Simulation summary

With binary-encounter-Bethe (BEB) theory on Hartree-Fock orbitals with an ωB97M-V threshold, we obtain for gaseous SnH3I (name: trihydridoiodotin) (remark: not checked against measurements) a total electron-impact ionization cross section at 10 eV of 0.257 Å², a total electron-impact ionization cross section at 12 eV of 1.26 Å², a total electron-impact ionization cross section at 15 eV of 3.32 Å², a total electron-impact ionization cross section at 20 eV of 6.17 Å², a total electron-impact ionization cross section at 30 eV of 9.34 Å² and a total electron-impact ionization cross section at 50 eV of 10.9 Å². With binary-encounter-Bethe (BEB) theory on Hartree-Fock orbitals with an ωB97M-V threshold, we obtain for gaseous RuCpEt(CO)2 (name: dicarbonyl(cyclopentadienyl)(ethyl)ruthenium) (remark: not checked against measurements; Hartree-Fock's electronic state may differ from DFT's) a total electron-impact ionization cross section at 10 eV of 0.449 Å², a total electron-impact ionization cross section at 12 eV of 1.42 Å², a total electron-impact ionization cross section at 15 eV of 3.47 Å², a total electron-impact ionization cross section at 20 eV of 8.29 Å², a total electron-impact ionization cross section at 30 eV of 16.4 Å² and a total electron-impact ionization cross section at 50 eV of 23.6 Å². Calculations on gaseous Ta(OEt)5 (name: pentaethoxotantalum) with binary-encounter-Bethe (BEB) theory on Hartree-Fock orbitals with an ωB97M-V threshold (remark: not checked against measurements; Hartree-Fock's electronic state may differ from DFT's) yield a total electron-impact ionization cross section at 10 eV of 0.100 Å², a total electron-impact ionization cross section at 12 eV of 0.602 Å², a total electron-impact ionization cross section at 15 eV of 3.07 Å², a total electron-impact ionization cross section at 20 eV of 10.5 Å², a total electron-impact ionization cross section at 30 eV of 22.8 Å² and a total electron-impact ionization cross section at 50 eV of 34.0 Å². With binary-encounter-Bethe (BEB) theory on Hartree-Fock orbitals with an ωB97M-V threshold, we obtain for gaseous As(vinyl)3 (name: trivinylarsine) (remark: not checked against measurements) a total electron-impact ionization cross section at 10 eV of 0.330 Å², a total electron-impact ionization cross section at 12 eV of 1.42 Å², a total electron-impact ionization cross section at 15 eV of 3.63 Å², a total electron-impact ionization cross section at 20 eV of 7.49 Å², a total electron-impact ionization cross section at 30 eV of 13.2 Å² and a total electron-impact ionization cross section at 50 eV of 17.6 Å². With binary-encounter-Bethe (BEB) theory on Hartree-Fock orbitals with an ωB97M-V threshold, we obtain for gaseous YOCl (name: chlorooxoyttrium) (remark: not checked against measurements; Hartree-Fock's electronic state may differ from DFT's) a total electron-impact ionization cross section at 10 eV of 0.0781 Å², a total electron-impact ionization cross section at 12 eV of 0.600 Å², a total electron-impact ionization cross section at 15 eV of 2.30 Å², a total electron-impact ionization cross section at 20 eV of 4.61 Å², a total electron-impact ionization cross section at 30 eV of 7.25 Å² and a total electron-impact ionization cross section at 50 eV of 9.36 Å². With binary-encounter-Bethe (BEB) theory on Hartree-Fock orbitals with an ωB97M-V threshold, we obtain for gaseous RuCl3(NH2) (name: amidotrichlororuthenium) (remark: not checked against measurements; Hartree-Fock's electronic state may differ from DFT's) a total electron-impact ionization cross section at 10 eV of 0.102 Å², a total electron-impact ionization cross section at 12 eV of 0.421 Å², a total electron-impact ionization cross section at 15 eV of 2.05 Å², a total electron-impact ionization cross section at 20 eV of 5.70 Å², a total electron-impact ionization cross section at 30 eV of 10.7 Å² and a total electron-impact ionization cross section at 50 eV of 15.0 Å². With binary-encounter-Bethe (BEB) theory on Hartree-Fock orbitals with an ωB97M-V threshold, we obtain for gaseous Sn(allyl)Me3 (name: (allyl)trimethyltin) (remark: not checked against measurements) a total electron-impact ionization cross section at 10 eV of 0.353 Å², a total electron-impact ionization cross section at 12 eV of 1.17 Å², a total electron-impact ionization cross section at 15 eV of 2.98 Å², a total electron-impact ionization cross section at 20 eV of 7.70 Å², a total electron-impact ionization cross section at 30 eV of 14.3 Å² and a total electron-impact ionization cross section at 50 eV of 19.5 Å². Calculations on gaseous Zr(NH2)3(NMe2) (name: triamido(dimethylamido)zirconium) with binary-encounter-Bethe (BEB) theory on Hartree-Fock orbitals with an ωB97M-V threshold (remark: not checked against measurements; Hartree-Fock's electronic state may differ from DFT's) yield a total electron-impact ionization cross section at 10 eV of 0.393 Å², a total electron-impact ionization cross section at 12 eV of 1.36 Å², a total electron-impact ionization cross section at 15 eV of 3.27 Å², a total electron-impact ionization cross section at 20 eV of 7.45 Å², a total electron-impact ionization cross section at 30 eV of 13.5 Å² and a total electron-impact ionization cross section at 50 eV of 18.7 Å².